First-principles data

Task: estimate the scalar-relativistic r2SCAN result for the isolated neutral As–Br diatomic system (lowest electronic state identified).
Answer: gap from the lowest to the next electron configuration found with the atoms 0.25 Å apart 0.04 eV, gap from the lowest to the next electron configuration found with the atoms 0.5 Å apart 0.11 eV and gap from the lowest to the next electron configuration found with the atoms 0.6 Å apart 0.66 eV

Task: estimate the LAK + Boltzmann transport with a constant mean free path result for FeB-type HfSi (structure optimized with r2SCAN, axes chosen so that a > c > b) (remark: the same calculation in r2SCAN missed its lab check).
Answer: apparent Hall density at T = 295 K based on the magnitude of the average RH 0.538 ×10²² cm⁻³ and Hall mobility per nanometre of carrier mean free path (T = 295 K) 3.62 cm2/V·s

Q: What does r2SCAN-D4//PBE0-D3(BJ) give for the gas-phase reaction Sc(hmds)3 → Sc(hmds)2 + hmds (hmds: bis(trimethylsilyl)amido) (remark: not checked against measurements)?
A: The bond strength as the dissociation enthalpy at T = 298 K is 442.3 kJ mol⁻¹.

Q: What does r²SCAN give for a suspended (111)-oriented film, 1.24 nm in thickness, of cubic Cu in Fm3̄m, cubic (6 layers of atoms, upper face decorated with ordered hydrogen adatoms at an areal density of 9 nm⁻²) (remark: this method missed its lab check on elements' work functions)?
A: The (Φ_top + Φ_bottom)/2 is 4.84 eV.

Task: estimate the ωB97M-V/SMD//B3LYP-D4 result for the neutral hydrolysis of the Ge–H bond of SiGe in aqueous media (cluster model: GeH(SiH₃)(OH)–H) (in neat water with 3 additional explicit waters, direct route without adduct formation) (remark: this method missed its lab check).
Answer: G(reactant complex) − G(separated reactants) at 25 °C 17.7 kJ mol⁻¹, Gibbs free energy of activation for Ge–O bond formation, Ge–H bond cleavage and 3 H transfers at 25 °C relative to the separated reactants 161.7 kJ mol⁻¹ and G(product complex) − G(separated reactants) at 25 °C -3.0 kJ mol⁻¹

Task: estimate the r2SCAN with half a core hole result for an O atom (neighbours Ga at 1.81 Å (which has 4 O), Zn at 1.96 Å (4 O), In at 2.11 Å (5 O)) in a-InGaZnO (In:Ga:Zn = 1:3:2) (pristine, quenched model 2, 1 eV broadening, energies calibrated against the measured ZnO peak) (remark: such values missed their lab check; a learned potential made the glass).
Answer: O K-edge absorption onset at a cross section of 0.25 Mb 532.11 eV, center of mass of the O K-edge XAS spectrum between 528 and 548 eV 539.11 eV, 1st peak energy in O K-XANES (of 4 peaks) 535.8 eV, O K-edge photoabsorption peak location (no. 2 of 4) 538.0 eV, O K-edge absorption peak energy (3rd of 4 peaks) 539.3 eV and location of the 4th of 4 maxima in the O K-edge absorption cross-section 541.0 eV

Q: What does transition-state theory on HSE06-D3(BJ)//r2SCAN+rVV10 give for the reaction O-[C3H9Si]* + AlEt3 → O-AlEt2* + [C3H9Si]Et (AlEt3 = triethylaluminium) at a full inhibitor layer of (dimethylamino)trimethylsilane (bound by SiMe3(NMe2) + H* → SiC3H9* + C2H7N; 0.7 per nm²) on model SiOCH: methylated a-SiO₂, 2.8 Si-CH₃ nm⁻², 1.4 OH nm⁻² (surface cell area 1.45 nm², p = 10 Pa) (remark: not checked against measurements; one patch of a glass that a learned potential made; the slab may have a lower form; with estimated vibrations)?
A: The base-10 logarithm of the unimolecular rate constant from the adsorbed state in s⁻¹ at 250 °C is -5.3.

Task: estimate the rev-vdW-DF2 result for CH3F adsorbed on Al/Rh-terminated RhAl(110) (remark: this method missed its lab check).
Answer: Ead (negative = bound) -0.25 eV and formation energy (gas-phase references: CH₄, HF, H₂) 0.86 eV

Task: estimate the HSE06 on r2SCAN geometries result for the metal with the most spin at an O vacancy (charge +1) in a-InGaZnO (In:Ga:Zn = 1:1:2) (remark: not checked against measurements; a learned potential made the glass; this method's Ga and In couplings were 30 to 70% too small in two measured radicals; the isotropic part lacks core polarization; such forms are almost never the stable ones; some sites may ionize in a larger cell).
Answer: isotropic ¹¹⁵In hyperfine coupling (mean over 15 sites where that is In) 3374 MHz, Fermi-contact term of the ¹¹⁵In hyperfine interaction (lowest value among 15 sites where that atom is In) 1399 MHz, maximum isotropic ¹¹⁵In hyperfine coupling constant among 15 sites where that atom is In 5428 MHz, scatter (1σ) of the isotropic ¹¹⁵In hyperfine coupling (over 15 sites where that is In) 1241 MHz, isotropic ¹¹⁵In hyperfine coupling (mean over the 9 sites where it's bonded to 4 O) 3510 MHz and isotropic ¹¹⁵In hyperfine coupling (mean over the 3 sites where it's bonded to 5 O) 1945 MHz

Q: What does scalar-relativistic PBE0 give for the isolated neutral Zn–Ba diatomic system (lowest state found, E(AB) − E(A) − E(B)) (remark: not checked against measurements)?
A: The V(r = 0.3 Å) is 9899.7 eV, the V(r = 0.35 Å) is 6679.0 eV, the V(r = 0.4 Å) is 4672.3 eV, the V(r = 0.45 Å) is 3278.2 eV, the V(r = 0.5 Å) is 2354.6 eV and the V(r = 0.6 Å) is 1312.0 eV.

Task: estimate the a mean-field microkinetic model on RPBE//rev-vdW-DF2 (worse than guessing on published processes) result for thermal ALD of IrAl on Al/Ir-terminated IrAl(110) from IrCp(CO)2, then Al(CH3)2Cl, then H2 (doses: 10 Pa for 2 s then 100 Pa for 10 s then 100 Pa for 10 s, with 5 s purges) (remark: this model missed its lab check; the model has no sink for the precursor's carbon, so any that stays limits growth; saturation is unsure, as dense layers rebuild the surface).
Answer: minimum ALD-window substrate temperature (50–400 °C scanned) 250 °C

Q: What does GGA-PBEsol give for cation–anion codoped Pca2₁ HfO₂ (Nb on 3.12% of cation sites, N on 1.56% of anion sites) (unstressed, disorder represented by a single Hf₃₁NbO₆₃N quasirandom cell) (remark: not checked against measurements)?
A: The VRH bulk modulus is 220 GPa and the G_VRH is 113 GPa.

Task: estimate the r2SCAN on HSE06 geometries result for the complex formed by a B atom occupying a C lattice site and a F interstitial defect (B_C–Fᵢ) in 4H-SiC in P6₃mc, hexagonal (4H polytype, charge +1, spin 1/2, on the quasi-cubic site of C, about Cs symmetry, nucleus: B with 1 F at 1.43 Å and 3 Si at 1.92 to 2.08 Å, part of the defect and with the most spin) (remark: in a test radical the isotropic part was over 25% off the all-electron value).
Answer: a_iso(¹¹B) 40.3 MHz and ¹¹B anisotropic hyperfine constant b (A∥ = a + 2b) 29.1 MHz

Task: estimate the harmonic transition-state theory on r2SCAN+rVV10//rev-vdW-DF2 result for the surface reaction MoO₂Br₂_ads → MoO₂Br_ads + Br_ads on single-crystal Mo(111) (remark: the same calculation in rev-vdW-DF2 missed its lab check on barriers; the barrier may be too low, as DFT didn't follow the whole path; it probably has a faster way to split).
Answer: log10(kf/s⁻¹) at 200 °C 11.6, log10(kf/s⁻¹) at 300 °C 11.7, log10(kf/s⁻¹) at 400 °C 11.8, log₁₀(k_−1/s⁻¹), reverse step, per site with θ = 1 for each reacting adsorbate, T = 300 °C 5.5 and log10 γ at 300 °C, γ = reaction probability per gas-surface collision 0.0

Q: What does optB88-vdW//r2SCAN+rVV10 give for the reaction O-H* + MoCl5 → O-MoCl4* + HCl on amorphous Al2O3 with 7.2 OH per nm² (1.11 nm² cell) (remark: r2SCAN+rVV10 missed its lab check on barriers; a higher saddle may lie on the way; one patch of a glass that a learned potential made; other bonds change too; the slab has a lower form)?
A: The transition-state energy relative to the separated reactants is -1.23 eV.

Q: What does ωB97X-D3(BJ) give for gaseous CF3CH2I⁻ (doublet, anion of: 1,1,1-trifluoro-2-iodoethane)?
A: The shortest C–F bond length is 1.352 angstrom, the largest bond distance r(C–F) is 1.395 angstrom, the distance between the C atoms is 1.463 angstrom, the internuclear distance of the C–H bond is 1.080 angstrom and the internuclear distance of the C–I bond is 2.935 angstrom.

Task: estimate the PBEsol ΔSCF on r2SCAN geometries result for the complex formed by a F atom occupying an O lattice site and a F interstitial defect (F_O–Fᵢ) in monoclinic ZnGaInO₄ in P2/m, monoclinic (Ga and Zn ordered in rows, charge 0, on the O site with 2 Ga at 1.89 to 1.90 Å and 2 Zn at 1.99 to 2.34 Å, atom: F with 2 Ga at 1.83 to 1.98 Å and 1 F at 2.24 Å, part of the defect) (remark: such values missed their lab check, which had only other elements).
Answer: F 1s core-level binding energy shift relative to substitutional F on the O site in charge state +1 -0.55 eV

Q: What does r2SCAN ΔSCF on r2SCAN+rVV10 geometries give for a C atom (bonded to 2 H, C and Al, and to Ti of the surface) of intact adsorbed AlEt3 on clean TiN(100) slab (adsorbate coverage of 0.86 per nm²) (remark: not checked against measurements; the hole is probably overscreened in this small cell)?
A: The core-level C 1s binding-energy shift (relative to C bonded to 2 H, C and Al in gaseous AlEt3, after adding the adsorbate-free surface's work function) is -1.96 eV and the final-state (screening) part of the C 1s shift (relative to C bonded to 2 H, C and Al in gaseous AlEt3, after adding the adsorbate-free surface's work function) is -2.10 eV.

Q: What does ωB97X-D3(BJ) give for gaseous Rh(SiH3)(CO)2⁻ (doublet, anion of: dicarbonyl(silyl)rhodium)?
A: The ZPE correction is 1.081 eV.

Task: estimate the PBEsol on r2SCAN geometries result for vacancy-mediated migration of Co in hexagonal AlTi₂N in P6₃/mmc, hexagonal (replacing aluminum, with an aluminum-site vacancy as its partner) (remark: the same calculation in r2SCAN missed its lab check).
Answer: activation energy for diffusion with a frozen-in vacancy concentration 0.88 eV

Task: estimate the r2SCAN-D4/SMD//B3LYP-D4 result for the aqueous cleavage of the Si-N bond of Si(OSi(OH)3)(OH)2-NHSiH3 (a cluster model of nitride with silica on it) by F⁻ (3 further explicit waters, etchant at 1 mol/L, associative path) (remark: this method missed its lab check).
Answer: G(product complex) − G(separated reactants) at 25 °C -29.2 kJ mol⁻¹

Task: estimate the r2SCAN on r2SCAN+rVV10 geometries result for reacted MoOCl4 (split into Cl2MoO (on Co) and 2 × Cl (on Co)) on clean Co(0001) (adsorbate coverage of 1.19 per nm²) (remark: other products may be lower).
Answer: work function with the adsorbate present 5.13 eV

Task: estimate the scalar-relativistic Hartree-Fock result for the isolated neutral Cs–Os diatomic system (lowest state found, E(AB) − E(A) − E(B)) (remark: not checked against measurements).
Answer: V(r = 0.4 Å) 8804.2 eV, V(r = 0.45 Å) 6120.1 eV, V(r = 0.5 Å) 4411.1 eV, V(r = 0.6 Å) 2459.0 eV, V(r = 0.7 Å) 1426.9 eV and V(r = 0.8 Å) 853.9 eV

Q: What does binary-encounter-Bethe (BEB) theory on Hartree-Fock orbitals with an ωB97M-V threshold give for gaseous Mo(CO)5(PF3) (name: pentacarbonyl(trifluorophosphine)molybdenum) (remark: not checked against measurements; its ionization threshold is unsure; Hartree-Fock's electronic state may differ from DFT's)?
A: The total electron impact ionisation cross-section at 10 eV is 0.434 Å², the total electron impact ionisation cross-section at 12 eV is 1.29 Å², the total electron impact ionisation cross-section at 15 eV is 2.45 Å², the total electron impact ionisation cross-section at 20 eV is 4.96 Å², the total electron impact ionisation cross-section at 30 eV is 11.6 Å² and the total electron impact ionisation cross-section at 50 eV is 18.5 Å².